Calculated properties

We ran r2SCAN with spin-orbit coupling, by independent particles and with the shift to HSE06's gap, where absorption reaches 1 per μm on Al2SiTe in I-42d (gap: HSE06, wavelength: 1550, thickness: 500) (remark: 1.04 eV above the gap) and found that its photon energy at which absorption reaches 1 per μm with spin-orbit coupling is 2.50 eV.

We ran r2SCAN with spin-orbit coupling, by independent particles and with the shift to HSE06's gap, where absorption reaches 1 per μm on Tl$_2$MgSnTe$_4$ in I$\bar{4}$2m (gap: HSE06, wavelength: 589, thickness: 500) (remark: 0.60 eV above the gap) and found that its photon energy at which absorption reaches 1 per μm with spin-orbit coupling is 1.42 eV.